Computed values

At the DFT-r2SCAN level, Ga15RuSi16O48(11-1) in Cm shows a surface energy per unit area of 1.18 J/m2.

According to DFT-r2SCAN, Cu2SiO3(010) in P212121 has a surface energy per unit area of 0.79 J/m2.

At the DFT-r2SCAN level, Li2CdGeO4(010) in Pmn21 shows a surface energy per unit area of 0.53 J/m2.

At the DFT-r2SCAN level, the (011) surface of CaGa2B2O7 in Cmcm shows a surface energy per unit area of 1.19 J/m2.

According to r²SCAN+rVV10, In31HfTe16S32(20-1) in P1 (remark: may be polar) has a surface energy per unit area of 0.52 J/m2.

At the DFT-r2SCAN level, the (012) surface of V2Cu in P21/m shows a surface energy per unit area of 2.49 J/m2.

According to DFT-r2SCAN, the (110) surface of Y3Mg2Ru in Cmmm has a surface energy per unit area of 1.08 J/m2.

According to DFT-r2SCAN, Sr3Cu4Ge4(013) in Immm has a surface energy per unit area of 0.74 J/m2.

At the DFT-r2SCAN level, the (100) surface of Sr3Ga2As4 in C2/c shows a surface energy per unit area of 0.60 J/m2.

At the DFT-r2SCAN level, Mg4Mo2O9(20-3) in C2/c shows a surface energy per unit area of 1.10 J/m2.

According to DFT-r2SCAN, the (013) surface of BaIn2 in Imma has a surface energy per unit area of 0.64 J/m2.

According to r²SCAN+rVV10, Cu2GeTe2Se(101) in Imm2 has a surface energy per unit area of 0.45 J/m2.

At the DFT-r2SCAN level, TiW3B4(013) in Amm2 shows a surface energy per unit area of 3.09 J/m2.

At the DFT-r2SCAN level, Pt6CuGa(110) in Fm-3m shows a surface energy per unit area of 1.81 J/m2.

According to DFT-r2SCAN, Zr2Zn3Ga(11-20) in R-3m has a surface energy per unit area of 1.74 J/m2.

According to DFT-r2SCAN, the (211) surface of Ce2Nd2O7 in Fd-3m (remark: may be polar) has a surface energy per unit area of 1.06 J/m2.

According to DFT-r2SCAN, ordered RbNa2SbSe3.875S0.125(021) in Cm has a surface energy per unit area of 0.26 J/m2.

According to DFT-r2SCAN, ordered In1.75Al0.25Si2O7(111) in C2 has a surface energy per unit area of 1.01 J/m2.

At the r²SCAN+rVV10 level, TlErTe2(0001) in R-3m shows a surface energy per unit area of 0.33 J/m2.

At the DFT-r2SCAN level, Ag16InB15Se32(100) in I-4 (remark: perhaps lowered by a distortion) shows a surface energy per unit area of 0.48 J/m2.

According to DFT-r2SCAN, CuMg17Zn9O27(100) in Cm has a surface energy per unit area of 0.94 J/m2.

According to DFT-r2SCAN, eta-Ti3Zn3O(211) has a surface energy per unit area of 1.86 J/m2.

According to DFT-r2SCAN, Co2MnAl(331) in Fm-3m has a surface energy per unit area of 2.55 J/m2.

According to r²SCAN+rVV10, Pd3Te8(21-31) in R-3 has a surface energy per unit area of 0.56 J/m2.

According to DFT-r2SCAN, Ba2MgAs2(110) in Ibam has a surface energy per unit area of 0.59 J/m2.

According to r²SCAN+rVV10, dilead molybdate(11-1) in C2/m (another termination) has a surface energy per unit area of 0.43 J/m2.

According to r²SCAN+U+rVV10, copper(II) chromate(112) in Cmcm has a surface energy per unit area of 0.58 J/m2.

According to DFT-r2SCAN, NiRh2InB(001) in P4/mmm (nonmagnetic calculation) has a surface energy per unit area of 1.96 J/m2.

According to DFT-r2SCAN, Hf2NiAl3(11-23) in R-3m has a surface energy per unit area of 2.03 J/m2.

At the r²SCAN+U+rVV10 level, Cu5V2O10(-111) in P-1 shows a surface energy per unit area of 0.66 J/m2.

At the DFT-PBEsol level, W24Mo7Sn(111) in Fm-3m shows a surface energy per unit area of 3.32 J/m2.

At the DFT-r2SCAN level, LiBa16Cu31O32(310) in C2/m shows a surface energy per unit area of 0.74 J/m2.